DFT-r2SCAN gives ordered Ta0.5Nb0.5C (R-3m) a mass that the first step takes up as Ni of 19.7 %.
r2SCAN+rVV10 predicts that Fm-3m Pt(100) on I41/amd ZrSiO4(110) has a shortest distance across of 2.08 Å and an interface dipole of 0.730 eV.